Li3Ba2SrP3 (No. 155)
functional: DFT-HSE06
remark: doubtful: it includes the strain energy of another functional's geometry
enthalpy of mixing ΔH_mix from the P-6m2 end members LiSrP and LiBaP: 6.215 meV atom⁻¹